Calculated properties

r2SCAN gives Y8Sc (I4/mmm) a ρλ along the worst axis of 47.6 ×10⁻¹⁶ Ω m².
r2SCAN+rVV10 predicts that Ba₈P₅Se (I-4) has a volume dependence of the magnetic moment, ∂ln m/∂ln V of -1.00 and a K of 36.7 GPa.
HSE06 predicts that ordered K₂NaSb₀.₅As₀.₅ (P-6m2) has a computed E_g^dir of 0.81 eV, a computed band gap with SOC of 0.64 eV and a computed direct gap E_g,dir with spin-orbit coupling included of 0.64 eV.
r2SCAN+rVV10 gives Gd(SH)2Cl (P21/m) an enthalpy of formation of -1.4 eV atom⁻¹.